DFT results

1. ferric orthophosphate (FePO4) [C222_1]: DFT-HSE06 (remark: not the ground state) lattice constant a 7.429 Å, lattice constant b 7.451 Å, lattice constant c 7.333 Å
2. Ca3HfZr2N6 [C2/m]: DFT-r2SCAN lattice constant a 14.69 Å, lattice constant b 3.300 Å, lattice constant c 6.767 Å
3. Fe3Ni20B6 (iron nickel boride) [Fm-3m]: DFT-r2SCAN lattice constant a 10.37 Å [experimental value: a = 10.501 Å (Cr23C6 type (tau), metastable)]
4. BaAu3Si (barium gold silicide) [I4mm]: DFT-r2SCAN lattice constant a 4.702 Å, lattice constant c 10.23 Å
5. Mo3VSe7Te [Cm], As substituting for Se (site 3 of 5), 1 in 28: r²SCAN+D3(BJ) lattice constant a 11.61 Å, lattice constant b 6.690 Å, lattice constant c 6.666 Å, mean distance from the doped site to its 3 nearest neighbours 2.539 Å, change in volume per atom -0.459 %
6. HfSnO4 (hafnium tin oxide), (001) surface slab, film thickness ~10 Å, plane indexed on the ordered lattice: DFT-PBEsol lattice constant a 4.835 Å, lattice constant b 5.734 Å, mean distance to the nearest neighbour 2.003 Å, height between the outermost atoms 9.547 Å
7. Pd-Ag compound PdAg3, (100) surface slab, ~12 Å slab cut parallel to the {0001} planes of the hexagonal parent structure: DFT-PBEsol lattice constant a 4.865 Å, lattice constant b 5.679 Å, mean distance to the nearest neighbour 2.795 Å, height between the outermost atoms 9.303 Å
8. LaCO [C2/m], Y substituting for La, 1 in 8: DFT-PBEsol lattice constant a 6.961 Å, lattice constant b 3.933 Å, lattice constant c 7.212 Å, mean distance from the doped site to its 4 nearest neighbours 2.295 Å, change in volume per atom -2.324 %
9. RbKMgCl4 (rubidium potassium magnesium chloride) [I4mm]: DFT-HSE06 lattice constant a 5.000 Å, lattice constant c 15.99 Å
10. Pd-Ag compound Pd3Ag4 [Immm]: DFT-r2SCAN lattice constant a 2.850 Å, lattice constant b 3.982 Å, lattice constant c 19.93 Å, density 11.02 g/cm³, mean distance to the nearest neighbour 2.827 Å, shortest distance between two atoms 2.827 Å
11. barium hexafluoridorhodate(IV) (BaRhF6) [R-3m], S at the F position (S_F), 1 of 18 replaced: DFT-r2SCAN lattice constant a 7.739 Å, lattice constant c 7.255 Å, mean distance from the doped site to its nearest neighbour 2.088 Å, change in volume per atom 5.392 %
12. Zr2TiNb3N6 (zirconium titanium niobium nitride) [P3m1], S at the N position (S_N) (site 3 of 6), 1 of 24 replaced: DFT-r2SCAN lattice constant a 3.046 Å, lattice constant c 16.63 Å, mean distance from the doped site to its 6 nearest neighbours 2.390 Å, change in volume per atom 2.043 %